First-principles data

At the DFT-r2SCAN level, Li3AcBi2 in P-3m1 shows a crystallographic density Dx of 7.08 g/cc, a decomposition energy ΔEd (compound minus competing phases) of -26 meV atom⁻¹ and an E_coh per atom of 3.02 eV atom⁻¹. According to DFT-PBEsol, Li2WO4 in P-1 has a crystallographic density Dx of 5.84 g/cc.